Computed values

formula & symmetry & theory & remark & energy of mixing from Lu3TaO7 and Sc3TaO7 in the C2221 structure [meV/atom] \\
\hline
TaScLu$_2$O$_7$ & Ama2, orthorhombic & r2SCAN meta-GGA & doubtful: it includes the strain energy of another functional's geometry & -13.54 \\